First-principles data

Crystal; Space group; Theory; Magnetic moment [μB per atom]
Ba6Cu4Sc3InO10Se4; Amm2, orthorhombic; DFT (r2SCAN); 0.0